Calculated properties

CuAlGeTe₄ [I4̄] (temp. 600 K) was studied in r2SCAN+rVV10, where its cubic-to-harmonic force ratio in percent at classical thermal displacements equals 26, its four-phonon scattering as a percentage of all scattering of heat-carrying phonons equals 15 and its wave-like tunneling share of κ_L in percent equals 3. In2GeSe [I-42d] (at 300 K) was studied in r2SCAN+rVV10, where its cubic-to-harmonic force ratio in percent at classical thermal displacements equals 20, its four-phonon scattering as a percentage of all scattering of heat-carrying phonons equals 18 and its wave-like tunneling share of κ_L in percent equals 2. Within r²SCAN, MgIrO₄ [Pnc2] (temp. 600 K) is found to have a cubic-to-harmonic force ratio in percent at classical thermal displacements of 20, a four-phonon scattering as a percentage of all scattering of heat-carrying phonons of 6 and a wave-like tunneling share of κ_L in percent of 4. Within r²SCAN, Rb2Ni3S4 [Fmmm] (at 300 K) is found to have a cubic-to-harmonic force ratio in percent at classical thermal displacements of 21, a four-phonon scattering as a percentage of all scattering of heat-carrying phonons of 16 and a wave-like tunneling share of κ_L in percent of 3.